{"compound": "Ti2WMoC3", "space_group": "P1", "system": "Cr substituting for Ti (site 2 of 2), 1 in 8", "method": "BEEF-vdW", "remark": "doubtful: it includes the strain energy of another functional's geometry", "energy of substitution [eV]": 2.2}
{"compound": "Sb1 Se4 Ti1", "space_group": "C2/m, monoclinic", "system": "nanosheet, N = 3 layers", "method": "HSE06+D3(BJ)", "remark": "doubtful", "E_vac − EF [eV]": 5.6}